DFT results

| Compound | Symmetry | System | Method | Remark | Result |
|---|---|---|---|---|---|
| CuZrNS | R-3m | element: Cu, temperature: 600, vacancies: 0 | PET-MAD corrected by r²SCAN, by classical dynamics | - | log Cu tracer diffusivity (or upper bound) in the defect-free crystal at 600 K -5.33 log₁₀ of cm²/s; E_a for Cu diffusion (perfect lattice, DFT-corrected MLIP-MD) 0.17 eV |
| Cu2HfS3 | P31c, #159 | element: Cu, temperature: 600, vacancies: 0 | PET-MAD corrected by r²SCAN, by classical dynamics | - | log Cu tracer diffusivity (or upper bound) in the defect-free crystal at 600 K -7.62 log₁₀ of cm²/s; log10 partial ionic conductivity of copper at 600 K with no defects introduced (DFT-corrected force-field MD, value or upper bound) -3.25 S/cm |
| Cu3Se2 | Imma | element: Cu, temperature: 600, vacancies: 0 | PET-OMat corrected by r²SCAN, by classical dynamics | from simulated cells that differ widely | log Cu tracer diffusivity (or upper bound) in the defect-free crystal at 600 K -6.85 log₁₀ of cm²/s |
| CuTiS2 | R3m | element: Cu, temperature: 600, vacancies: 0 | PET-OMat corrected by r²SCAN, by classical dynamics | - | log Cu tracer diffusivity (or upper bound) in the defect-free crystal at 600 K -6.28 log₁₀ of cm²/s; E_a for Cu diffusion (perfect lattice, DFT-corrected MLIP-MD) 0.37 eV |
| Cu2S | Cmcm, #63 | element: Cu, temperature: 600, vacancies: 0 | PET-MAD corrected by r²SCAN, by classical dynamics | - | log Cu tracer diffusivity (or upper bound) in the defect-free crystal at 600 K -5.04 log₁₀ of cm²/s; E_a for Cu diffusion (perfect lattice, DFT-corrected MLIP-MD) 0.20 eV |
| mawsonite Cu6Fe2SnS8 | - | - | PET-OMat corrected by r²SCAN, by classical dynamics | an upper limit | log Cu tracer diffusivity (or upper bound) in the defect-free crystal at 600 K -8.46 log₁₀ of cm²/s; log10 partial ionic conductivity of copper at 600 K with no defects introduced (DFT-corrected force-field MD, value or upper bound) -3.69 S/cm |
| Cu4TeS | C2221 | element: Cu, temperature: 600, vacancies: 0 | PET-MAD corrected by r²SCAN+rVV10, by classical dynamics | - | log Cu tracer diffusivity (or upper bound) in the defect-free crystal at 600 K -5.05 log₁₀ of cm²/s; log10 partial ionic conductivity of copper at 600 K with no defects introduced (DFT-corrected force-field MD, value or upper bound) 0.31 S/cm; E_a for Cu diffusion (perfect lattice, DFT-corrected MLIP-MD) 0.21 eV |
| Cu3Zr4N4S4 | R-3m, #166 | element: Cu, temperature: 600, vacancies: 0 | PET-MAD corrected by r²SCAN, by classical dynamics | - | log Cu tracer diffusivity (or upper bound) in the defect-free crystal at 600 K -6.04 log₁₀ of cm²/s; E_a for Cu diffusion (perfect lattice, DFT-corrected MLIP-MD) 0.31 eV |
| NaCu4S3 | R-3m, #166 | element: Cu, temperature: 600, vacancies: 0 | PET-MAD corrected by r²SCAN, by classical dynamics | - | log Cu tracer diffusivity (or upper bound) in the defect-free crystal at 600 K -7.46 log₁₀ of cm²/s; E_a for Cu diffusion (perfect lattice, DFT-corrected MLIP-MD) 0.72 eV |
| Cu4ZnS3 | I-4m2, #119 | element: Cu, temperature: 600, vacancies: 0 | PET-MAD corrected by r²SCAN, by classical dynamics | - | log Cu tracer diffusivity (or upper bound) in the defect-free crystal at 600 K -5.55 log₁₀ of cm²/s; E_a for Cu diffusion (perfect lattice, DFT-corrected MLIP-MD) 0.31 eV |